Computed values

We ran CHGNet 0.3.0 (machine-learned potential) on the Th2N2S (11-20) surface (P-3m1) (film thickness 8.0 Å) and found that its specific surface energy is 0.69 J m-2.

We ran r2SCAN on the CoNiZnGe (110) surface (F-43m) (film thickness 8.1 Å) and found that its specific surface energy is 1.31 J m-2.

We ran OFR2 on the (110) surface of V2MoSi (Ama2) (9.6 Å film) (remark: doubtful: it includes the strain energy of another functional's geometry) and found that its specific surface energy is 2.85 J m-2.

We ran PBEsol on the Sc4SiPS2 (100) surface (I-4m2) (film thickness 13.1 Å) and found that its specific surface energy is 0.82 J m-2.

When the BaSn2Te3 (010) surface (P-1) (film thickness 14.0 Å) is calculated with r2SCAN (remark: doubtful: it includes the strain energy of another functional's geometry), the specific surface energy is 0.19 J m-2.

When the (11-20) surface of CrNbCN (R3m) (6.1 Å film) is calculated with HSE12s (remark: doubtful: it includes the strain energy of another functional's geometry), the specific surface energy is 4.17 J m-2.

When the (010) surface of NpPt (Cmcm) (10.3 Å film) is calculated with PET-OMat-S (machine-learned potential), the specific surface energy is 0.87 J m-2.

We ran optPBE-vdW on the (100) surface of Ag2HgGeSe4 (I-42m) (5.9 Å film) (remark: doubtful: it includes the strain energy of another functional's geometry) and found that its specific surface energy is 0.45 J m-2.

We ran r2SCAN on the tetragonal yttrium disilicide (110) surface (film thickness 5.5 Å) and found that its specific surface energy is 0.81 J m-2.

We ran optB88-vdW on the nickel metasilicate (001) surface (C2/c) (film thickness 7.3 Å) (remark: doubtful: it includes the strain energy of another functional's geometry) and found that its specific surface energy is 1.44 J m-2.

We ran HSE06 on the Mg3VRh4 (10-10) surface (R-3m) (film thickness 3.7 Å) (remark: doubtful: it includes the strain energy of another functional's geometry) and found that its specific surface energy is 1.96 J m-2.

When the Ba2SnTe3 (11-20) surface (P-3m1) (film thickness 11.9 Å) is calculated with LDA (remark: doubtful: it includes the strain energy of another functional's geometry), the specific surface energy is 0.54 J m-2.

We ran HSE06 on the (001) surface of YRu4P2 (P42/mnm) (5.6 Å film) (remark: doubtful: it includes the strain energy of another functional's geometry) and found that its specific surface energy is 2.42 J m-2.

When the (100) surface of YbVO4 (I41/amd) (10.5 Å film) is calculated with PET-OMat-S (machine-learned potential), the specific surface energy is 0.53 J m-2.

We ran r2SCAN on the Mg3La3Pt2Pd (10-10) surface (P-62m) (film thickness 13.2 Å) and found that its specific surface energy is 1.05 J m-2.

When the (110) surface of MgZr4Rh5 (P4/mmm) (9.2 Å film) is calculated with r2SCAN, the specific surface energy is 1.50 J m-2.